Simulation summary

Q: What does DD-PBE0 on HSE06 geometries give for Cr replacing In (Cr_{In}) in cubic In2O3 (charge +1, spin 1, on the In site with 6 O at a mean 2.19 Å, about C2 symmetry, nucleus: In with 6 O at 2.16 to 2.30 Å, 3.35 Å from the atom with the most spin, mean of 2 alike) (remark: the isotropic part lacks core polarization)?
A: The isotropic hyperfine coupling constant a_iso for ¹¹⁵In is 39.0 MHz and the axial component of the ¹¹⁵In hyperfine tensor, (A∥ − a_iso)/2 is 1.22 MHz.

Task: estimate the PBEsol on HSE06 geometries result for a Zn vacancy (V_{Zn}) in InGaZnO4 in P2/m, #10 (Ga and Zn ordered in rows, charge +1, spin 1/2, about C1 symmetry, nucleus: In with 6 O at 2.09 to 2.37 Å, 2.37 Å from the atom with the most spin) (remark: the state is in doubt; the isotropic part lacks core polarization).
Answer: isotropic hyperfine coupling constant a_iso for ¹¹⁵In -25.5 MHz and axial component of the ¹¹⁵In hyperfine tensor, (A∥ − a_iso)/2 7.45 MHz